Simulation summary

Formula, Space group, System, Theory, Remark, Result
Zn in place of one Si atom in the top plane of the Ru/Si-terminated CsCl-type RuSi(110) surface, -, -, BEEF-vdW on rescaled rev-vdW-DF2 geometries, the same calculation in rev-vdW-DF2 missed its lab check on pure metals, substitution energy of Zn for Si relative to bulk Zn and bulk Si 0.40 eV; segregation energy E_seg with respect to the same type of site at a depth of 4.2 Å (negative if this site is favoured) -0.34 eV
water-solvated [TaO(C3H7NO2)(OH)3(H2O)] complex, -, "distorted octahedral, singlet, ligand bound by 1 carboxyl O, protonated at amine N; ligand, in any protonation state: L-alaninate", B3LYP-D4/C-PCM with no outer waters, -, r(O–H) for the most positive H 0.970 Å; ZPVE 465.5 kJ/mol; number of atoms coordinated to Ta 6
3C-SiC, F-43m, "oxygen-phosphorus pair (O_{C}–P_{Si}), lowest-energy configuration for each charge state", DFT-HSE06, the pair may not be bound; not checked against measurements, "minimum principal component of the elastic dipole tensor, charge state +3, Fermi level at the valence band maximum (positive for expansion) -7.0 eV; P_2 (principal elastic dipole components ordered P_1 ≤ P_2 ≤ P_3, positive = expansive), q = +3, E_F = E_VBM -7.0 eV; highest elastic dipole principal value for the defect with charge +3, Fermi level at the top of the valence band (expansion positive) 6.5 eV"
clean Al(110) surface after uptake of 1.1 Cl atoms/nm², -, "reaction Cl(g) → Cl(surface), 0.90 nm² surface cell", rev-vdW-DF2//r²SCAN+rVV10, r2SCAN+rVV10 missed its lab check, "cumulative average reaction energy up to this coverage, starting from zero -3.79 eV"
gaseous SH, -, name: sulfanyl radical, B2GP-PLYP-D3(BJ)//ωB97X-D3(BJ), not checked against measurements, IP_vert 10.30 eV; AIE 10.29 eV; EA_vert 2.18 eV; negative-ion vertical detachment energy 2.18 eV
Cu, Fm-3m, Pt_Cu at the unstable stacking fault along the 1/6[11-2] slip path on (111), DFT-r2SCAN, not checked against measurements, segregation energy at the site closest to the fault plane (negative = bound) -0.027 eV; Δγ per 1% of sites (dilute random solution estimate) -0.8 mJ/m²
amorphous ternary oxide containing gallium and zinc in a mole ratio of 1 to 1, -, "O atom (bonded to 1 Ga and 3 Zn at 1.83 to 2.40 Å), no defects, quench #1", DFT-r2SCAN, such values missed their lab check; a learned potential made the glass, ¹⁷O quadrupole coupling constant (C_Q) 3.78 MHz; quadrupolar asymmetry 0.81
"Pd–Os pair (neutral atoms, isolated)", -, "ΔE = E_pair − ΣE_atom, lowest electronic state identified", scalar-relativistic ωB97M-V, "not checked against measurements; lacks spin-orbit coupling, which matters here", pair potential V(r) at r = 1.1 Å 151.4 eV; pair potential V(r) at r = 1.2 Å 93.21 eV; pair potential V(r) at r = 1.3 Å 57.44 eV; pair potential V(r) at r = 1.4 Å 35.58 eV; pair potential V(r) at r = 1.5 Å 21.99 eV; pair potential V(r) at r = 1.6 Å 13.45 eV
Si2N2O, Cmc21, "N on O's site next to O on N's site, charge 0, atom: O with 3 Si at 1.73 to 1.91 Å, part of the defect", DFT-r2SCAN, -, ground-state Bader charge of O -1.68 e; O Bader charge variation ΔQ with respect to the perfect lattice -0.04 e
"reaction SiHF2(a) → SiHF(a) + F(a) on δ-Ni2Si(100), Ni termination, b < a < c axis convention", -, -, r²SCAN+rVV10//rev-vdW-DF2, not checked against measurements, "reaction energy relative to isolated adsorbed species, without coadsorbate interactions 0.72 eV"
AlPt, P2_13, "vacancy-mediated Al self-diffusion jump, d = 3.02 Å, Δ(x, y, z) = (-0.19, 0.31, 0.5) in fractional coordinates", RPBE, not checked against measurements, activation barrier for the jump 0.96 eV
"Ru(0001), with a quarter layer of O in hcp hollows (2×2)", -, "C atom (in C8H13Pt; bonded to 3 H and Pt; one of 2 alike) of the adsorbed product of the step Pt(MeCp)Me3 → Pt(MeCp)Me2* + Me*, coverage 0.99 per nm²", RPBE ΔSCF on r²SCAN+rVV10 geometries, "its lab check passed, but had no case like this; the product may have lower forms", "C 1s binding energy (referenced to the Fermi level, calibrated to one measured line) 283.69 eV"
the gas-phase dissociation SiH3Ph → SiH2Ph + H, -, -, PBE0-D3(BJ)//ωB97X-D3(BJ), not checked against measurements, bond dissociation energy (BDE) at 0 K 3.62 eV
adsorbate-free Co(0001), -, "reaction MoO2Cl2 → MoOCl2* + O* (dissociative adsorption), 0.84 nm² surface cell", RPBE//r²SCAN+rVV10, not checked against measurements; other bonds change too, reaction energy relative to the separated reactants -0.02 eV
InGaZnO4 in a low-density amorphous state at 4.75 g/cm³, -, "O atom (of a hydroxyl; neighbours Ga at 1.92 Å (which has 4 O), In at 2.15 Å (5 O); H at 0.973 Å; 0.97 Å from the defect) at interstitial H (charge +1; as a hydroxyl; nearest metals Ga at 2.6 Å, In at 2.8 Å, Ga at 2.9 Å, Zn at 3.0 Å and Zn at 3.4 Å), spectrum broadened by 1 eV, photon energies calibrated using the experimental ZnO peak", r²SCAN with a full core hole, such values missed their lab check; a learned potential made the glass, photon energy at which the O K-edge absorption cross section first reaches 0.25 Mb 534.02 eV; O K-edge XAS centroid (528–548 eV) 539.30 eV; 1st peak energy in O K-XANES (of 2 peaks) 536.7 eV; O K-edge absorption peak energy (2nd of 2 peaks) 544.8 eV
perovskite-type CaTiO3 co-doped on the Ti sublattice with 1 Sc and 1 Nb per 8 formula units, -, "lowest-energy configuration found, zero stress, space group P1, pseudocubic axes a ≤ b ≤ c, single-domain response at 0 K and constant strain", r²SCAN+rVV10 with PBEsol's Born charges and ε∞, "this method missed its lab check; a very soft mode makes the permittivity uncertain along one axis; the cell is polar, so this may be a frozen ferroelectric's response; r2SCAN+rVV10 overestimates undoped CaTiO3's permittivity", directionally averaged static relative permittivity ε_r 255; ε_a(0) 321; static dielectric tensor component ε_bb 320; static relative permittivity along the c axis 122
gaseous Fe(thd)3, -, "thd: 2,2,6,6-tetramethyl-3,5-heptanedionato", PBE0-D3(BJ), a ground state's spin is unsure, energy of the doublet relative to the sextet 63.8 kJ/mol; energy of the quartet relative to the sextet 80.4 kJ/mol
"the aqueous conversion of [TiO(C2H3O2)(H2O)4]⁺ (distorted pentagonal bipyramidal, singlet, ligand bound by 2 carboxyl O) to [Ti(C2H3O2)(OH)2(H2O)2]⁺ (octahedral, singlet, ligand bound by 2 carboxyl O)", -, "balanced by liquid water; ligand, in any protonation state: acetate", LC-ωPBE-D3(BJ)/SMD//B3LYP-D4 with no outer waters, not checked against measurements, standard Gibbs free energy change at 25 °C 1.3 kJ/mol
wurtzite Al0.75Sc0.25N with B on 8.33% of the cation sites, -, "(0001) film at +1% biaxial strain, one quasi-random Al32Sc12B4N48 cell, uniform polarization reversal through the layered hexagonal structure", DFT (LDA), -, "c-axis spontaneous polarization, half the polarization change on switching 115.3 μC/cm2"
Ge substituting for one Si atom in the top layer of the Co/Si-terminated CoSi2(110) surface, -, -, RPBE on rescaled rev-vdW-DF2 geometries, the same calculation in rev-vdW-DF2 missed its lab check on pure metals, substitution energy of Ge for Si relative to bulk Ge and bulk Si 0.07 eV; segregation energy E_seg with respect to the same type of site at a depth of 3.8 Å (negative if this site is favoured) -0.65 eV
the reaction CH3CCCCH3* → CH3CCCCH2* + H* on Al/Rh-terminated RhAl(110), -, -, RPBE//rev-vdW-DF2, -, transition-state energy relative to the adsorbed reactant 0.90 eV
amorphous SiO2 with 4.1×10¹⁴ OH/cm², -, "reaction O-H* + MoCl5 → O-MoCl4* + HCl at a full inhibitor layer of 1,3-diisopropylimidazol-2-ylidene (bound by IiPr + H* → C9H17N2*; 0.7 per nm²), 1.45 nm² supercell", r²SCAN+rVV10, an unconfirmed saddle; one patch of a glass that a learned potential made; the slab has a lower form, "reacting H-Cl distance at the transition state 1.60 Å; reacting Mo-O distance at the transition state 2.09 Å; TS O–H distance (reacting, shortest of 3) 1.06 Å; longest of the 3 reacting O–H distances at the transition state 1.47 Å; reacting Mo-Cl distance at the transition state 2.72 Å"
GaS monolayer on a polar single-layer α-In2Se3 substrate, -, "2×2/√3×√3 interface, twist θ = 30°, polar sheet strained to commensurability, its P away from GaS, contact on its CN = 6 side", HSE06-D3(BJ) on r²SCAN+rVV10 geometries, not checked against measurements, vacuum-to-vacuum electrostatic potential step (top minus bottom) -1.253 V
clean β-Si3N4(0001) slab, -, "C atom (in C2H5O; bonded to 2 H, O and C) of reacted EtOH (split into C2H5O (on Si) and H (on N)), θ = 0.67 nm⁻²", r²SCAN ΔSCF on r²SCAN+rVV10 geometries, "its lab check passed, but had no case like this; the surface is metastable, as it has a lower form; other products may be lower", BE(C 1s) relative to E_vac of the surface prior to adsorption (single-line experimental calibration) 291.31 eV